ordered Ba0.5Ca0.5S (P-3m1)
functional: DFT-r2SCAN
net spin moment: 0.00 μ_B/atom

MgS3V2 (R-3c)
functional: DFT-r2SCAN
formation energy per atom: -1.41 eV atom⁻¹

AlPdRh2Si2 (P2_12_12_1)
functional: DFT-r2SCAN
crystallographic density D_x: 8.16 g/cm3
cohesive energy: 5.48 eV atom⁻¹
Fermi-level density of states: 0.17 per eV per atom

PtTe5TiY (Pmmn)
functional: r2SCAN+rVV10
volume: 29.0 Å³/atom